DFT results

When a surface Hf atom (bonded to 4 O, and to Br of the adsorbate; 0.8 Å below the adsorbate-free surface's top heavy atom) beside reacted HBr (split into Br (on Hf) and H (on O)) on pristine (001) facet of m-HfO2 (coverage 0.95 per nm²) is calculated with PBEsol ΔSCF on r2SCAN+rVV10 geometries (remark: its lab check passed, but had no case like this; the surface is metastable, as it has a lower form; other products may be lower; less sure for a transition metal in a compound), the Hf 4f7/2 CLS relative to the substrate component is -0.04 eV.